Computed values

Formula  Space group  measured  Method  Shear elastic modulus [GPa]  Young's modulus [GPa]
tulameenite (CuFePt₂)  -  -  DFT-r2SCAN  87  232
Li3C2Br  Cm  -  DFT-r2SCAN  8  22
La₄Mn₃NiO₁₂  P1̄  -  r²SCAN+U  81  208
NaNi₃O₆  I4₁/amd  -  r²SCAN+U+rVV10  41  113
nevskite (bismuth monoselenide)  -  -  r²SCAN+D4  17  44
beryllium aluminate (BeAl₂O₄)  Fd3̄m  BeAl2O4 (Pnma): Young's modulus = 446 GPa; BeAl2O4 (olivine, Pnma): shear modulus = 158.58 GPa (298 K, Hill average from single-crystal constants, ultrasonic pulse)  DFT-r2SCAN  168  405
O₆RuSr₃Y  R3̄c  -  DFT-r2SCAN  58  148
FeLuSi₂  Cmcm  -  DFT-r2SCAN  65  167
MnFe2Zn  P4/mmm  -  DFT-r2SCAN  63  165
cotunnite-type zirconia  Pnma  ZrO2 (monoclinic, P21/c): shear modulus = 97 GPa (polycrystal, extrapolated to zero porosity); ZrO2 (phase not stated): Young's modulus = 200 GPa  DFT-r2SCAN  99  261
GeSb4Se4  P-3m1  -  r²SCAN+D4  17  43
As₄CrV₃Zr₄  Pmmm  -  DFT-r2SCAN  76  193
Fe₂MnPd  Immm  -  DFT-r2SCAN  70  183
silica (SiO₂)  I4/m  SiO2 (amorphous, vitreous): shear modulus = 31 GPa (298 K), Young's modulus = 73 GPa (298 K)  DFT-r2SCAN  105  267
BeH₄Mg  Pnma  -  DFT-r2SCAN  28  67
Fe3Si4O12  P-1  -  r²SCAN+U+rVV10  36  92